Within r2SCAN0, In₃Ga₃NP₄As (space group P1, no. 1) ((010) biaxial strain, ε = -0.75%) is found to have a theoretical VBM–CBM gap of 1.94 eV.